Calculated properties

We ran MS-PBEl on Pd₃PtTe₆ [R3m, rhombohedral] (remark: doubtful: it includes the strain energy of another functional's geometry) and found that its ΔHf is -0.39 eV atom⁻¹.